Experimentally, CaSiO3 (wollastonite, P-1) has a longitudinal speed of sound of 7.48 km/s, a transverse speed of sound of 4.26 km/s and a Debye temperature of 594 K (from elastic constants).
Q: What does DFT (r2SCAN) give for CaSiO₃ (space group C2/c)?
A: The bulk over shear modulus is 1.82, the longitudinal sound speed is 6.71 km/s, the transverse sound speed is 3.78 km/s, the mean sound speed is 4.20 km/s, the Debye temperature is 539 K and the minimum lattice thermal conductivity is 1.5 W/(m K).

Task: estimate the DFT (r2SCAN) result for Na₂WO₂F₄ (space group Pbcn).
Answer: bulk over shear modulus 2.29, longitudinal sound speed 3.77 km/s, transverse sound speed 1.98 km/s, mean sound speed 2.22 km/s, Debye temperature 275 K and minimum lattice thermal conductivity 0.75 W/(m K)

Q: What does DFT (r2SCAN) give for Zn2SeS (space group P3m1)?
A: The bulk over shear modulus is 2.21, the longitudinal sound speed is 4.89 km/s, the transverse sound speed is 2.60 km/s, the mean sound speed is 2.90 km/s, the Debye temperature is 313 K and the minimum lattice thermal conductivity is 0.73 W/(m K).

Q: What does DFT (r2SCAN) give for Nb₅Rh₄Pd (space group P4/mmm) (remark: metallic, and in good metals electrons carry most of the heat)?
A: The bulk over shear modulus is 2.85, the longitudinal sound speed is 5.69 km/s, the transverse sound speed is 2.78 km/s, the mean sound speed is 3.12 km/s, the Debye temperature is 371 K and the minimum lattice thermal conductivity is 1.0 W/(m K).

Task: estimate the r²SCAN+rVV10 result for Sr₂PdGa (space group R3m) (remark: metallic, and in good metals electrons carry most of the heat).
Answer: bulk over shear modulus 3.45, longitudinal sound speed 2.69 km/s, transverse sound speed 1.23 km/s, mean sound speed 1.39 km/s, Debye temperature 128 K and minimum lattice thermal conductivity 0.28 W/(m K)

Task: estimate the DFT (r2SCAN) result for Pd₉AuBi₂ (space group P4/mmm) (remark: metallic, and in good metals electrons carry most of the heat).
Answer: bulk over shear modulus 3.78, longitudinal sound speed 3.96 km/s, transverse sound speed 1.75 km/s, mean sound speed 1.98 km/s, Debye temperature 231 K and minimum lattice thermal conductivity 0.64 W/(m K)

Q: What does DFT (r2SCAN) give for Sc₂Pd₄GaSn (space group R3̄m) (remark: metallic, and in good metals electrons carry most of the heat)?
A: The bulk over shear modulus is 4.33, the longitudinal sound speed is 4.55 km/s, the transverse sound speed is 1.91 km/s, the mean sound speed is 2.16 km/s, the Debye temperature is 252 K and the minimum lattice thermal conductivity is 0.71 W/(m K).

Task: estimate the r²SCAN+U result for TiVO4 (space group Cmmm).
Answer: bulk over shear modulus 1.99, longitudinal sound speed 9.70 km/s, transverse sound speed 5.32 km/s, mean sound speed 5.93 km/s, Debye temperature 816 K and minimum lattice thermal conductivity 2.4 W/(m K)

Q: What does DFT (r2SCAN) give for YMgScS₄ (space group Imma)?
A: The bulk over shear modulus is 2.50, the longitudinal sound speed is 6.06 km/s, the transverse sound speed is 3.09 km/s, the mean sound speed is 3.47 km/s, the Debye temperature is 362 K and the minimum lattice thermal conductivity is 0.84 W/(m K).

Q: What does DFT (r2SCAN) give for TiPtZnAl (space group F4̄3m) (remark: metallic, and in good metals electrons carry most of the heat)?
A: The bulk over shear modulus is 3.99, the longitudinal sound speed is 4.83 km/s, the transverse sound speed is 2.09 km/s, the mean sound speed is 2.37 km/s, the Debye temperature is 286 K and the minimum lattice thermal conductivity is 0.83 W/(m K).

Task: estimate the DFT (r2SCAN) result for K7BaLu2B15O30 (space group R32).
Answer: bulk over shear modulus 3.76, longitudinal sound speed 5.10 km/s, transverse sound speed 2.26 km/s, mean sound speed 2.55 km/s, Debye temperature 316 K and minimum lattice thermal conductivity 0.93 W/(m K)

Task: estimate the DFT (r2SCAN) result for CaZn₃Al₂ (space group Cmcm) (remark: metallic, and in good metals electrons carry most of the heat).
Answer: bulk over shear modulus 2.11, longitudinal sound speed 4.95 km/s, transverse sound speed 2.66 km/s, mean sound speed 2.97 km/s, Debye temperature 335 K and minimum lattice thermal conductivity 0.82 W/(m K)

Task: estimate the r²SCAN+rVV10 result for C₁₀H₈N₂O₈ (space group P2₁/c).
Answer: bulk over shear modulus 2.60, longitudinal sound speed 4.48 km/s, transverse sound speed 2.26 km/s, mean sound speed 2.53 km/s, Debye temperature 360 K and minimum lattice thermal conductivity 1.1 W/(m K)

Task: estimate the DFT (r2SCAN) result for CuZn₂IrO₆ (space group P2₁/c).
Answer: bulk over shear modulus 2.48, longitudinal sound speed 5.53 km/s, transverse sound speed 2.83 km/s, mean sound speed 3.17 km/s, Debye temperature 432 K and minimum lattice thermal conductivity 1.3 W/(m K)

Task: estimate the DFT (r2SCAN) result for Hf₂FeNiIr₂Al₂ (space group P4̄m2) (remark: metallic, and in good metals electrons carry most of the heat).
Answer: bulk over shear modulus 2.67, longitudinal sound speed 4.75 km/s, transverse sound speed 2.38 km/s, mean sound speed 2.67 km/s, Debye temperature 324 K and minimum lattice thermal conductivity 0.88 W/(m K)

Q: What does DFT (r2SCAN) give for V₉Cu (space group Cmmm) (remark: metallic, and in good metals electrons carry most of the heat)?
A: The bulk over shear modulus is 7.81, the longitudinal sound speed is 5.77 km/s, the transverse sound speed is 1.91 km/s, the mean sound speed is 2.17 km/s, the Debye temperature is 275 K and the minimum lattice thermal conductivity is 0.96 W/(m K).

Task: estimate the DFT (r2SCAN) result for SrNiRhSb₂ (space group P4/nmm) (remark: metallic, and in good metals electrons carry most of the heat).
Answer: bulk over shear modulus 2.36, longitudinal sound speed 4.30 km/s, transverse sound speed 2.24 km/s, mean sound speed 2.51 km/s, Debye temperature 269 K and minimum lattice thermal conductivity 0.64 W/(m K)

Task: estimate the DFT (r2SCAN) result for BaAg6As2 (space group P4/mmm) (remark: metallic, and in good metals electrons carry most of the heat).
Answer: bulk over shear modulus 2.99, longitudinal sound speed 3.30 km/s, transverse sound speed 1.59 km/s, mean sound speed 1.78 km/s, Debye temperature 192 K and minimum lattice thermal conductivity 0.47 W/(m K)

Q: What does DFT (r2SCAN) give for Nb₂IrB₂ (space group Immm) (remark: metallic, and in good metals electrons carry most of the heat)?
A: The bulk over shear modulus is 1.78, the longitudinal sound speed is 6.83 km/s, the transverse sound speed is 3.87 km/s, the mean sound speed is 4.30 km/s, the Debye temperature is 558 K and the minimum lattice thermal conductivity is 1.5 W/(m K).

Task: estimate the DFT (r2SCAN) result for Sc₄Pd₂PtAu (space group R3̄m) (remark: metallic, and in good metals electrons carry most of the heat).
Answer: bulk over shear modulus 3.04, longitudinal sound speed 4.52 km/s, transverse sound speed 2.16 km/s, mean sound speed 2.43 km/s, Debye temperature 275 K and minimum lattice thermal conductivity 0.71 W/(m K)

Q: What does r²SCAN+U give for Co5Mn3O16 (space group Cm)?
A: The bulk over shear modulus is 1.78, the longitudinal sound speed is 7.29 km/s, the transverse sound speed is 4.13 km/s, the mean sound speed is 4.59 km/s, the Debye temperature is 643 K and the minimum lattice thermal conductivity is 1.9 W/(m K).

Q: What does DFT (r2SCAN) give for GdPS (space group Pnma)?
A: The bulk over shear modulus is 1.54, the longitudinal sound speed is 5.10 km/s, the transverse sound speed is 3.01 km/s, the mean sound speed is 3.33 km/s, the Debye temperature is 362 K and the minimum lattice thermal conductivity is 0.82 W/(m K).

Q: What does DFT (r2SCAN) give for Sc8CoNi2 (space group C2/m) (remark: metallic, and in good metals electrons carry most of the heat)?
A: The bulk over shear modulus is 2.25, the longitudinal sound speed is 5.29 km/s, the transverse sound speed is 2.79 km/s, the mean sound speed is 3.12 km/s, the Debye temperature is 346 K and the minimum lattice thermal conductivity is 0.84 W/(m K).

Task: estimate the DFT (r2SCAN) result for Ti₂Ni₂Ga (space group P4/mbm) (remark: metallic, and in good metals electrons carry most of the heat).
Answer: bulk over shear modulus 2.22, longitudinal sound speed 6.18 km/s, transverse sound speed 3.28 km/s, mean sound speed 3.66 km/s, Debye temperature 457 K and minimum lattice thermal conductivity 1.2 W/(m K)

Task: estimate the r²SCAN+rVV10 result for Cs₅GeP₃ (space group Pnma).
Answer: bulk over shear modulus 2.24, longitudinal sound speed 2.66 km/s, transverse sound speed 1.41 km/s, mean sound speed 1.57 km/s, Debye temperature 141 K and minimum lattice thermal conductivity 0.28 W/(m K)

Task: estimate the DFT (r2SCAN) result for Sr₂Zn₄SnGe₃ (space group P4̄m2) (remark: metallic, and in good metals electrons carry most of the heat).
Answer: bulk over shear modulus 1.94, longitudinal sound speed 4.16 km/s, transverse sound speed 2.30 km/s, mean sound speed 2.57 km/s, Debye temperature 276 K and minimum lattice thermal conductivity 0.64 W/(m K)

Task: estimate the DFT (r2SCAN) result for MgIr₂B₂ (space group I4/mmm) (remark: metallic, and in good metals electrons carry most of the heat).
Answer: bulk over shear modulus 2.10, longitudinal sound speed 5.58 km/s, transverse sound speed 3.01 km/s, mean sound speed 3.36 km/s, Debye temperature 439 K and minimum lattice thermal conductivity 1.2 W/(m K)

Q: What does DFT (r2SCAN) give for V₃Mo₂Al (space group P4/mmm) (remark: metallic, and in good metals electrons carry most of the heat)?
A: The bulk over shear modulus is 2.07, the longitudinal sound speed is 6.41 km/s, the transverse sound speed is 3.47 km/s, the mean sound speed is 3.88 km/s, the Debye temperature is 474 K and the minimum lattice thermal conductivity is 1.3 W/(m K).

Task: estimate the DFT (r2SCAN) result for PtB (space group R3̄m) (remark: metallic, and in good metals electrons carry most of the heat).
Answer: bulk over shear modulus 3.13, longitudinal sound speed 4.45 km/s, transverse sound speed 2.11 km/s, mean sound speed 2.37 km/s, Debye temperature 311 K and minimum lattice thermal conductivity 0.94 W/(m K)

Q: What does DFT (r2SCAN) give for Y₂RuAg (space group Fm3̄m) (remark: metallic, and in good metals electrons carry most of the heat)?
A: The bulk over shear modulus is 2.76, the longitudinal sound speed is 4.36 km/s, the transverse sound speed is 2.16 km/s, the mean sound speed is 2.42 km/s, the Debye temperature is 260 K and the minimum lattice thermal conductivity is 0.63 W/(m K).

Q: What does r²SCAN+rVV10 give for AgSbSe (space group Pnma)?
A: The bulk over shear modulus is 5.51, the longitudinal sound speed is 3.13 km/s, the transverse sound speed is 1.19 km/s, the mean sound speed is 1.36 km/s, the Debye temperature is 131 K and the minimum lattice thermal conductivity is 0.33 W/(m K).

Task: estimate the r²SCAN+rVV10 result for Rb₂HgSiTe₄ (space group I4̄2m).
Answer: bulk over shear modulus 1.90, longitudinal sound speed 2.55 km/s, transverse sound speed 1.42 km/s, mean sound speed 1.58 km/s, Debye temperature 144 K and minimum lattice thermal conductivity 0.28 W/(m K)